Simulation summary

formula; space group; case; method; hole effective mass mh* harmonically averaged over directions [m_e]
W2MoS3Se3; Cm, monoclinic; two-dimensional (2D) nanosheet, thickness 1 layer; PBE+D3(BJ); 0.507
InGa2Al2As5; Cm, monoclinic; -; PBE; 0.098